Calculated properties

second transition state in the aqueous oxidation of the Si-C bond of Si(OH)F2-CH2SiH3 (a cluster model of SiC or SiCO) by HO2⁻, 3 further explicit waters, etchant at 1 mol/L, multistep oxidation; at this point: C-O forms, Si-C breaks and O-O breaks by B3LYP-D4/C-PCM → Si-C distance (bond to the leaving group) 2.116 Å, magnitude of the imaginary frequency 530 cm-1
first transition state in the aqueous cleavage of the Si-C bond of Si(OSiH3)2(OH)-CH3 (a cluster model of a low-k organosilicate) by water (helped by NH3), 3 further explicit waters, etchant at 1 mol/L, associative path; at this point: Si-O forms and H transfer by B3LYP-D4/C-PCM → Si-C distance (bond to the leaving group) 1.870 Å, magnitude of the imaginary frequency 625 cm-1, Si-O distance (forming bond) 1.962 Å, angle between the forming bond and the bond to the leaving group 88 degrees
first transition state in the aqueous cleavage of the Si-C bond of Si(OH)3-CH2SiH3 (a cluster model of SiC or SiCO) by HF, 6 further explicit waters, etchant at 1 mol/L, dissociative path; at this point: H transfer by B3LYP-D4/C-PCM → Si-C distance (bond to the leaving group) 1.949 Å, magnitude of the imaginary frequency 784 cm-1
intermediate of the gas-phase silylation Pt(CH3)2(cod) + Si2Cl6 → Pt(SiCl3)(CH3)(cod) + SiCl3CH3, singlet, whose only reacting bonds are the old Pt-C and the new Pt-Si; cod: 1,5-cyclooctadiene by ωB97X-D3(BJ) → Si-C distance (bond that the reaction forms) 2.87 Å, Si-C Mayer bond order (bond that the reaction forms) 0.06